Computed values

formula & symmetry & system & method & density of states within about 0.4 eV of the Fermi energy [states/eV per atom] & strain energy per atom [meV/atom] & stress along the uniaxial loading direction (positive for tension) [GPa] \\
\hline
LiC$_{12}$ & P6/mmm, No. 191 & [1$\bar{1}$00] axis strained uniaxially by +1.2% & PBE+D3(BJ) & 0.129 & 3.582 & 11.31 \\